First-principles data

| Compound | Space group | Method | Remark | Result |
|---|---|---|---|---|
| monoclinic EuNaO$_7$P$_2$ | P2$_1$/c, no. 14 | r²SCAN | - | stiffness matrix element C$_{11}$ 172 GPa; stiffness matrix element C$_{12}$ 42.4 GPa; stiffness matrix element C$_{13}$ 53.4 GPa; stiffness matrix element C$_{22}$ 113 GPa; stiffness matrix element C$_{23}$ 42.2 GPa; stiffness matrix element C$_{33}$ 162 GPa |
| triclinic B$_2$FeMnO$_6$ | P$\bar{1}$, no. 2 | r2SCAN+U | - | computed direct band gap deformation potential ∂E$_g$,dir/∂ln V 1.88 eV; volume scaling exponent of the magnetic moment 0.27; bulk modulus of elasticity 168 GPa |
| C8H8N2Se | P21/c | r²SCAN | - | non-SOC r2SCAN band gap 3.21 eV |
| orthorhombic AsBa$_2$PZn | Pmmn, no. 59 | r2SCAN + SOC | - | spin splitting of the valence band 0.00 meV; VB spin-splitting coefficient α 0.00 eV Å; spin-splitting energy ΔE (CB) 0.00 meV; coefficient α of the linear-in-k spin splitting in the conduction band 0.00 eV Å |
| monoclinic C$_{10}$H$_{10}$N$_2$O$_2$S | Cc, no. 9 | r2SCAN + SOC | - | spin splitting of the valence band 0.00 meV; spin-splitting energy ΔE (CB) 0.00 meV |
| tetragonal Co$_2$Ni$_3$ | I4/mmm, no. 139 | r²SCAN | - | cobalt 3d density of states at the Fermi energy per eV per cobalt atom 0.80; nickel 3d density of states at the Fermi energy per eV per nickel atom 0.53 |
| monoclinic C$_6$H$_8$O$_5$ | P2/c, no. 13 | r2SCAN+rVV10 | - | E$_{hull}$ 173 meV/atom; cohesive energy 4.78 eV per atom; ρ$_{calc}$ 1.75 g/cm³ |
| tetragonal NbRu$_5$Zr$_4$ | P4/mmm, no. 123 | r²SCAN | - | interband ε$_2$ averaged over 800–2500 nm 36 |
| orthorhombic C$_3$Ta$_2$Zr | Immm, no. 71 | r²SCAN | - | magnitude of the Ta quadrupole coupling constant 320 MHz; highest zero-field quadrupole resonance frequency of the Ta nuclei 65.6 MHz |
| monoclinic Ag$_5$FSe$_2$ | Cm, no. 8 | r²SCAN | elastically unstable | stiffness matrix element C$_{46}$ -3.3 GPa |
| YCoNiGa2 | I-4m2 | r²SCAN | - | ω$_p$ 3.91 eV; RMS Fermi velocity 4.19 ×10⁵ m/s; ρλ 14.1 ×10⁻¹⁶ Ω m²; ħω_p,min 3.79 eV; highest plasma frequency ω$_p$ in any direction 4.14 eV; figure of merit ρλ along the optimal transport axis 13.2 ×10⁻¹⁶ Ω m² |
| orthorhombic Ir$_2$PtV | Ama2, no. 40 | r²SCAN | - | CIELAB lightness L* 85; a* -1; CIELAB b* (+ yellow, − blue) -3; C* 3 |
| monoclinic C$_{12}$H$_7$LaN$_2$O$_7$ | Cc, no. 9 | r2SCAN+rVV10 | - | stiffness matrix element C$_{11}$ 71.9 GPa; stiffness matrix element C$_{12}$ 31.3 GPa; stiffness matrix element C$_{13}$ 25.0 GPa; stiffness matrix element C$_{22}$ 77.3 GPa; stiffness matrix element C$_{23}$ 25.7 GPa; stiffness matrix element C$_{33}$ 29.8 GPa |
| monoclinic Ba$_3$Pt$_4$Zn$_7$ | C2/m, no. 12 | r²SCAN | - | nearest-neighbour Pt–Zn distance 2.52 Å; closest Zn–Zn contact distance 2.52 Å; nearest-neighbour Ba–Pt distance 3.16 Å; nearest-neighbour Ba–Zn distance 3.26 Å |
| C10H12O14Y2 | P-1 | r2SCAN+rVV10 | - | O 2p orbital occupancy per atom 4.7; normalized first moment of the occupied O 2p projected density of states about the VBM -3.07 eV |
| tetragonal Ba$_5$FSb$_3$ | I4/mcm, no. 140 | r2SCAN+rVV10 | - | average QTAIM atomic volume of Ba 30.7 Å³; average QTAIM atomic volume of Sb 56.7 Å³; average QTAIM atomic volume of F 16.4 Å³ |